Calculated properties

r2SCAN+SOC predicts that CaScPt2Zn (space group I-4m2) has a density of electronic states g(E) within roughly 0.2 eV on either side of the Fermi level of 0.478 states/eV per atom.
rVV10 gives tetragonal MoSbBi (space group I4/mmm) a density of electronic states g(E) within roughly 0.2 eV on either side of the Fermi level of 0.572 states/eV per atom.
WC predicts that hexagonal Mg₃ZnGa₂Al₃ (space group P6̄2m) has a density of electronic states g(E) within roughly 0.2 eV on either side of the Fermi level of 0.319 states/eV per atom.
DFT-LDA predicts that rhombohedral Ti₂Nb₂Ru (space group R3̄m) has a density of electronic states g(E) within roughly 0.2 eV on either side of the Fermi level of 1.198 states/eV per atom.